DFT results

* a C dangling bond (backed by three Si) with added H near the interface of SiO2 on the polar faces of 4H-SiC (model 2), 0.9 Å into the 4H-SiC from interface 2, the C face, (000-1), of 4H-SiC against SiO2: r2SCAN (remark: one site in one model; this method missed its lab check) C–H bond length in charge state 0 1.095 Å, ω<sub>e</sub> of the C-H stretch, charge state 0 3058 cm⁻¹, anharmonic ν(C-H), q = 0 2944 cm⁻¹, harmonic C-D stretch wavenumber at charge state 0 2246 cm⁻¹, C-D stretch frequency including anharmonicity, defect charge 0 2183 cm⁻¹